formula & space group & system & functional & electronic DOS in a window of about ±0.4 eV centered on the Fermi energy [states/eV per atom] \\
\hline
Au$_{3}$Mg$_{2}$Zn & P-3m1 & - & DFT-PBE & 0.259 \\
Si$_{11}$C & Cm & neutral interstitial O atom, 36-atom simulation cell & GFN1-xTB (tight binding) & 0.105 \\